r2SCAN+rVV10//rev-vdW-DF2 gives CH3NH(a) → CH3N(a) + H(a) on TiN(100)-N/Ti (remark: the same calculation in rev-vdW-DF2 missed its lab check) an ETS − EIS, with the adsorbed reactant as initial state of 1.55 eV.
r²SCAN gives a pair of substitutional zinc (replacing copper) and interstitial oxygen atoms in Cu in Fm-3m (108-site supercell) (remark: not checked against measurements) an E_bind for the most energetically favourable geometry found (positive if bound) of 0.073 eV.
HSE06 + Boltzmann transport with a constant mean free path gives Hf5Sn3 in P63/mcm (r2SCAN structure) (remark: the same calculation in r2SCAN missed its lab check) an ordinary Hall coefficient for B ∥ a and ωcτ ≪ 1 at 295 K (RH < 0 for electrons) of -0.631 ×10⁻¹⁰ m³/C, an ordinary part of the weak-field Hall coefficient at 295 K for H//c (RH < 0 if electron-like) of 15.3 ×10⁻¹⁰ m³/C and a 295 K ordinary Hall coeff. (low field, avg. over directions, − for electrons, + for holes) of 4.67 ×10⁻¹⁰ m³/C.
ωB97M-V/C-PCM//B3LYP-D4 with no outer waters predicts that the aqueous equilibrium [SiO(OH)3]⁻ + C4H6O6 ⇌ [Si(C4H4O6)(OH)3]⁻ + H2O (ligand, in any protonation state: L-tartrate) (remark: not checked against measurements, and ωB97M-V/SMD's mean absolute error on binding constants is 8.1 log units) has a logarithmic equilibrium constant log K at 25 °C of 13.4.